First-principles data

With r2SCAN, we obtain for Mg14CuBi (space group P-6m2, #187) an a of 6.296 angstrom and a unit cell dimension c of 10.23 angstrom.

Calculations on a neutral Co-on-Ni antisite defect (site 4 of 7) in CoPdNi10 (space group Imm2, #44) (36 atoms per supercell, pure elements as reference) with r2SCAN+rVV10 (remark: doubtful: it includes the strain energy of another functional's geometry) yield a defect formation energy of -0.17 eV.

With PBEsol, we obtain for La2Y2PtCu3 (space group Pmm2, #25) a longitudinal wave velocity of the polycrystalline aggregate of 3.569 km s⁻¹, a transverse sound velocity vt of the polycrystalline aggregate of 1.644 km s⁻¹ and a θD^el of 195.1 K.

Calculations on Mg2CdSe3(010) surface (space group Cc, #9) (t_film = 6.3 Å) with N12-SX yield an electron affinity of 3.14 eV.

With SCAN, we obtain for a Ni-for-Pt substitution in BaMgPt2In (space group I-4m2, #119) (Ni doping level: 25%) an electronic density of states near the Fermi level (within about 0.4 eV) of 0.507 states/eV per atom.

With r2SCAN+rVV10, we obtain for a 2D slab of CrSeBr (space group P3m1, #156) (layer count 2) a net magnetization of 1.00 Bohr magnetons per atom.

Calculations on a Sc-for-Ni substitution in L12 PtNi3 (space group Pm-3m, #221) (sublattice concentration 1/24) with r2SCAN yield an electronic density of states near the Fermi level (within about 0.4 eV) of 1.096 states/eV per atom, a near-EF spin polarization of -70.07 % and a maximum local spin moment of 0.945 μB.

Calculations on Hf3Ir3Co3AlIn2 (space group Imm2) with r2SCAN yield an electronic density of states near the Fermi level (within about 0.4 eV) of 0.296 states/eV per atom, a near-EF spin polarization of 70.15 %, a VRH shear modulus G of 82.49 GPa, a polycrystalline Young's modulus (Hill) of 215.4 GPa, a maximum local spin moment of 1.345 μB and a ΔE_mix vs. F-43m HfIrCoAl and F-43m HfIrCoIn of 0.746 meV per atom.

With r2SCAN, we obtain for BV2 (space group P-3m1, #164) an a of 2.934 angstrom, a unit cell dimension c of 4.561 angstrom, a theoretical density of 5.504 g/cm³, a nearest-neighbor distance averaged over all atoms of 2.101 angstrom and an avg. distance from B to its 6 NNs of 2.101 angstrom.

With HISS, we obtain for a slab cut parallel to the (100) plane of Sc2ZrIn (~13 Å slab cut parallel to the {110} planes of the tetragonal parent structure) a computed band gap of 0.00 eV.

With PET-OMat-S (machine-learned potential), we obtain for a neutral native K interstitial in ordered KNaS0.5Se0.5 (space group P4mm, #99) (24 atoms per supercell, pure elements as reference) a defect formation energy of 1.58 eV.

Calculations on In3PAs2 (space group P-3m1, #164) with r2SCAN yield a ΔEf of -0.13 eV/atom.

Calculations on the (010) surface of WAs2 (space group C2/m) (6.6 Å film) with LDA yield a workfunction of 4.82 eV.

With vdW-DF-cx, we obtain for BaAgAsTe3(110) surface (space group P2_1/m, #11) (t_film = 11.6 Å) a VBM depth below vacuum of 4.22 eV.

With r2SCAN, we obtain for VRuAg2 (space group P4/nmm, #129) an electronic density of states near the Fermi level (within about 0.4 eV) of 0.515 states/eV per atom.

With HSE06, we obtain for a Zn-for-Ni substitution in LaNiO3 (space group Imma, #74) (sublattice concentration 1/8) a net magnetic moment of the simulation cell (spin only) of 6 μB and a maximum local spin moment of 1.548 μB.